{"formula": "the transition state in the aqueous cleavage of the Hf-O bond of Hf(OH)3-OY(OH)2(H2O) (a cluster model of doped or mixed HfO2) by water", "case": "3 further explicit waters, in pure water, hydrolysis; at this point: Hf-O breaks", "xc": "ωB97M-V/SMD//B3LYP-D4", "Hf-O WBO (bond to leaving group)": 0.14, "IAO charge on the leaving O [e]": -0.66}
{"formula": "fourth transition state in the aqueous cleavage of the Hf-O bond of Hf(OH)3-OHf(OH)3 (a cluster model of HfO2) by HO2⁻ (keeping its O-O bond)", "case": "3 further explicit waters, etchant at 1 mol/L, a path on which the metal first binds the new group; at this point: Hf-O breaks", "xc": "ωB97M-V/SMD//B3LYP-D4", "Hf-O WBO (bond to leaving group)": 0.07, "q_IAO(central Hf) [e]": 1.70, "IAO charge on the leaving O [e]": -0.86}
{"formula": "aqueous-phase TS1 for cleavage of the Hf-O bond of the HfO2 cluster model Hf(OH)3-OHf(OH)3 by H2O2, with the O-O bond of H2O2 conserved", "case": "3 further explicit waters, etchant at 1 mol/L, a path on which the metal first binds the new group; at this point: Hf-O forms", "xc": "ωB97M-V/SMD//B3LYP-D4", "Hf-O WBO (bond to leaving group)": 0.44, "forming-bond Hf–O Wiberg index": 0.17}